Computed values

formula	space group	theory	result
K2(ClF4)(HF2)	P-1, No. 2	r2SCAN	me* 15.00 mₑ
Sr2PtIrO6	C2/m	r2SCAN	C46 -0.1 GPa
VPd2Au6	C2/m	r2SCAN	N(EF) with SOC 0.41 per eV per atom
GaVSe3	P21/m	r2SCAN+rVV10	electron effective mass along [010] 1.2 mₑ; effective electron mass at 4° to the a direction 2.9 mₑ; effective electron mass at 4° to the ab-plane normal 21 mₑ
Pd5Pt5Au2	P-1, No. 2	r2SCAN	mean Pd Bader volume 14.3 Å3; mean Pt Bader volume 16.4 Å3; mean Au Bader volume 16.1 Å3
Ti4Mo3Pd	Pmmm	r2SCAN	mean atomic volume 16 A^3/atom
YWN3	R3c	r2SCAN shifted to the HSE06 gap	no(589 nm) 3.73; refractive index along the c axis at 589 nm 3.19
Ti2CoNi	P4/mmm, No. 123	r2SCAN	imaginary part of the dielectric constant due to interband transitions at 3 eV 25; imaginary part of the dielectric constant due to interband transitions at 5 eV 11
Cs2Rb2BeSb2	R-3m, No. 166	r2SCAN+rVV10	electron effective mass for density of states calculations 0.30 mₑ; effective conduction band density of states (300 K) 4e+18 cm⁻³; energy separation between the two lowest conduction bands 1.01 eV; hole mass 1.8 mₑ; mdh* 4.0 mₑ; effective density of states in the valence band at 300 K 2e+20 cm⁻³
K2MnV2O7	P-421m, No. 113	r2SCAN+U	3p-projected electron count per K site in the occupied bands 6.0; potassium 3p band centre (filled states only, valence band top at zero) -12.29 eV; 3d-projected electron count per Mn site in the occupied bands 5.1; manganese 3d band centre (filled states only, valence band top at zero) -2.26 eV; 3d-projected electron count per V site in the occupied bands 2.9; vanadium 3d band centre (filled states only, valence band top at zero) -4.19 eV
Ti6Ga2N	I4/mmm	r2SCAN	Bader partial charge averaged over Ti sites 0.88 e; Bader partial charge averaged over Ga sites -1.66 e; Bader partial charge averaged over N sites -2.00 e
Ca5Au2Ge2	Cmce	r2SCAN	ρ × λ (worst axis) 44.6 ×10⁻¹⁶ Ω m²